WVNbTa, (110)-oriented slab, film thickness ~11 Å by SCAN+rVV10 → density of states within about 0.2 eV of the Fermi energy 1.169 states/eV per atom
Bi5Sn2Sr4 [P2/m] by MS0 → density of states within about 0.4 eV of the Fermi energy 0.435 states/eV per atom
YSiTe3 [P-31m], two-dimensional crystal, 1 layer thick by HISS → effective mass of electrons 0.34 m0
Au2ZrMg3 (110) [Pmc2_1], thickness t = 4.0 Å by r²SCAN → electron work function 3.66 eV
inverse perovskite Sr3GeO [Pnma], Cl_O, 1 in every 8 substituted by HSE06 (remark: doubtful: it includes the strain energy of another functional's geometry) → substitutional energy 3.33 eV
Zr3Sc2C4 [C2/m] by HSE06 → theoretical energy band gap 0.00 eV
SnNa2I3Cl [Amm2] by GGA-PBEsol → average distance between Cl and its 4 nearest neighbours 2.840 angstrom
D03 triiron aluminide by r²SCAN → lattice parameter a 5.778 angstrom; vs experiment: a = 5.793 Å (D03, XRD)
KH2N [P2_12_12], N_i^×, supercell size: 32 atoms by LDA → theoretical energy separation between the highest filled and lowest empty states 0.714 eV
InAg4Au [P3m1] by PET-OMat-S (machine-learned potential) → ΔE_f 0.01 eV per atom
V2FeNiSn2 [I-42d] by r²SCAN → mean atomic volume 16.1 Å3/atom
AgPt8 (0001) [P-31m], thickness t = 20.4 Å by MS1 → density of states within about 0.2 eV of the Fermi energy 1.501 states/eV per atom
La5Au [P4/mmm], (110) surface, 7.9 Å film by r²SCAN → density of states within about 0.2 eV of the Fermi energy 1.275 states/eV per atom
MgV2O4 [I41/amd], Al substituting for Mg, 1 in 4 by HSE06 (remark: not the ground state; doubtful: it includes the strain energy of another functional's geometry) → substitutional energy -0.24 eV
GaZr3HfSi [C2] by r2SCAN+SOC → mean atomic volume 19.7 Å3/atom
Al2ZnAg9 [P4/mmm], Pt_Ag (site 3 of 4), 1 in every 18 substituted by r²SCAN (remark: doubtful: the k-mesh, or the interpolation on it, may be too coarse) → lattice parameter a 3.977 angstrom, unit-cell parameter c 12.48 angstrom
RuY3I3 [P2_1/m] by GGA-PBEsol → theoretical energy separation between the highest filled and lowest empty states 0.000 eV
MnCrAlO4 [Imma] by r²SCAN → maximum spin magnetic moment on a single atom 4.148 μB
AlGaZn2Ca (100) [I-4m2], thickness t = 10.1 Å by EV93 → electron work function 3.48 eV
Sn2AuPd8 (010) [Immm], thickness t = 10.8 Å by MVS → density of states within about 0.2 eV of the Fermi energy 0.413 states/eV per atom
Al12Ru (001) [Im-3], thickness t = 7.5 Å by r2SCAN+rVV10 → density of states within about 0.2 eV of the Fermi energy 0.378 states/eV per atom
Pb2ZnCdCs4 [C2/m], V_Zn^×, supercell size: 32 atoms by r²SCAN → average outward displacement of the defect's nearest neighbors -0.938 angstrom, largest displacement magnitude among host-lattice atoms 0.938 angstrom
GaFeSc4 (010) [C2/c], thickness t = 11.5 Å by HSE06 (remark: doubtful: it includes the strain energy of another functional's geometry) → surface energy γ 0.86 J/m2
Pd3ScCa2As4 [P-4m2], V_As^× (site 2 of 3), supercell size: 40 atoms by GGA-PBEsol → density of states within about 0.4 eV of the Fermi energy 0.353 states/eV per atom